isolated slab with 6 metal-atom layers built from bulk P42/nmc HfO2 in the (110) orientation, indexed on a 3.6 × 3.6 × 5.2 Å cell, 1×2 cell, bare, held to its symmetry by r²SCAN+rVV10 (remark: not checked against measurements) → parent bulk phase energy with the monoclinic (P21/c) bulk set to zero 127.8 meV per cation